Computed values

We ran DFT-LDA on CaAuZn2 (Cmcm) (remark: doubtful: it includes the strain energy of another functional's geometry) and found that its formation energy is -0.47 eV atom⁻¹. When the (10-10) surface of CaPt2 (P63/mmc) (4.6 Å film) is calculated with HSE06 hybrid DFT (remark: doubtful: it includes the strain energy of another functional's geometry), the surface energy σ is 1.31 J/m2. When a (100)-oriented surface of Zn6S5Te (C2) (thickness t = 11.6 Å) is calculated with vdW-DF3-opt2 (remark: doubtful: it includes the strain energy of another functional's geometry), the surface energy σ is 0.60 J/m2. We ran DFT (PBEsol) on a (100) slab of LaZn2GaAl (approximately 10 Å in thickness, {100}-oriented in the parent tetragonal frame, indium in place of the outermost aluminum) (remark: doubtful) and found that its DOS within ~0.2 eV of E_F is 0.591 states/eV per atom. We ran r2SCAN meta-GGA on V_Sb (q = 0) in Sr2Au2Sb (C2/m) (30-atom supercell) and found that its DOS within ~0.4 eV of E_F is 0.373 states/eV per atom. When Sn substituting for Al in Ga3AlN4 (Fmm2) (1 in 4) is calculated with r2SCAN+D3(BJ) (remark: doubtful: it includes the strain energy of another functional's geometry), the substitutional energy is 5.31 eV. When P_Rh (q = 0) (site 2 of 2) in LaRh2P2 (P3221) (30-atom supercell, referenced to the pure elements) is calculated with r2SCAN meta-GGA, the defect formation energy is 2.57 eV. We ran DFT (PBEsol) on In_Sn in Sr2ZrSnO6 (P21/c) (1 in every 4 substituted) and found that its total spin magnetic moment of the cell is 0.989 μ_B and its highest spin magnetic moment among all atomic sites is 0.117 μ_B. When a (001)-oriented surface of AuCuSeS3 (P21/m) (thickness t = 7.6 Å) is calculated with r2SCAN meta-GGA, the valence band maximum below the vacuum level is 5.22 eV. When Cs4BeAs2 (R-3m) is calculated with vdW-DF3-opt1, the formation energy is -0.49 eV atom⁻¹. When a (010)-oriented surface of Zn3Se2Te (Cc) (thickness t = 6.1 Å) is calculated with Stillinger-Weber (force field), the surface energy σ is 0.83 J/m2. When Ge substituting for P in SnP2O6F2 (P-3) (1 in 6) is calculated with TM, the total spin magnetic moment of the cell is 1 μ_B and the highest spin magnetic moment among all atomic sites is 0.190 μ_B. When V_Cr (q = 0) in AuInCr4S8 (F-43m) (28-atom supercell) is calculated with r2SCAN meta-GGA, the calculated energy gap between occupied and unoccupied states is 0.103 eV. We ran HSE06 hybrid DFT on Te substituting for Sb in B4PAsSb2 (I-42m) (1 in 8) and found that its calculated largest eigenvalue gap in the neighborhood of the Fermi level is 1.190 eV and its calculated energy gap between occupied and unoccupied states is 0.000 eV. When Ir_Si in Hf2Si (I4/mcm) (1 in every 8 substituted) is calculated with DFT (PBEsol), the DOS within ~0.4 eV of E_F is 0.679 states/eV per atom. We ran SCAN+rVV10 on Y3PTe2 (P-3m1) (remark: doubtful: it includes the strain energy of another functional's geometry) and found that its formation energy is -1.67 eV atom⁻¹. We ran r2SCAN meta-GGA on a neutral O vacancy in RaPtBiO6 (P312) (27-atom cell) and found that its DOS within ~0.4 eV of E_F is 0.526 states/eV per atom. When the (100) surface of Ag2CuSnSe4 (I-42m) (5.7 Å film) is calculated with HSE06 hybrid DFT, the calculated band gap is 0.00 eV. When H_i (q = 0) in RbBeCl3 (C2/m) (30-atom supercell, referenced to the pure elements) is calculated with HSE06 hybrid DFT, the defect formation energy is 2.50 eV. We ran r2SCAN+rVV10 on an atomically thin sheet of MnTa2F12 (P-1) (2 monolayers) and found that its valence band maximum below the vacuum level is 7.43 eV. When V_Ge (q = 0) in Sr2ZnGeN (P-1) (30-atom supercell, referenced to the pure elements) is calculated with vdW-DF-C09 (remark: doubtful: it includes the strain energy of another functional's geometry), the defect formation energy is 1.04 eV. When a (110)-oriented surface of Sc4ZrRh5 (P4/mmm) (thickness t = 9.0 Å) is calculated with HSE06 hybrid DFT, the work function Φ is 4.02 eV. When Fe_In in β-InSe (1 in every 16 substituted) is calculated with rVV10 (remark: doubtful: the moment doesn't fit the electron count, so bands are partly filled on this k-mesh), the calculated energy gap between occupied and unoccupied states is 0.000 eV. We ran DFT (PBEsol) on Sc3BiTe2 (Immm) and found that its minimum optical phonon frequency ω_min at the Γ point (imaginary modes negative) is 37.88 cm⁻¹. When FrVTe2 (C2/c) is calculated with v2-sregTM, the highest spin magnetic moment among all atomic sites is 1.935 μ_B. We ran HSE06 hybrid DFT on a (10-10)-oriented surface of WCo (R-3m) (thickness t = 3.9 Å) and found that its DOS within ~0.2 eV of E_F is 0.553 states/eV per atom, its DOS spin polarization near E_F is -14.94 % and its highest spin magnetic moment among all atomic sites is 2.014 μ_B. When a (10-11)-oriented surface of NiSn (P6/mmm) (thickness t = 8.3 Å) is calculated with r2SCAN meta-GGA, the DOS within ~0.2 eV of E_F is 0.698 states/eV per atom. When ThBi (Imma) is calculated with N12, the DOS within ~0.4 eV of E_F is 1.144 states/eV per atom. We ran r2SCAN meta-GGA on V_N (q = 0) (next to 1 Ge and 3 Zr) in Zr3Ge2SiN8 (Imm2) (28-atom supercell) (remark: doubtful: the moment doesn't fit the electron count, so bands are partly filled on this k-mesh) and found that its calculated energy gap between occupied and unoccupied states is 0.000 eV. We ran BEEF-vdW on La4Sc4Ge4CN (Cmmm) and found that its DOS within ~0.4 eV of E_F is 0.549 states/eV per atom. We ran r2SCAN+D3(BJ) on HfZr2TiSe8 (C2/m) and found that its V/N is 25.2 Å³/atom. We ran DFT (PBEsol) on La2C2O (C2/c) and found that its minimum optical phonon frequency ω_min at the Γ point (imaginary modes negative) is 88.12 cm⁻¹.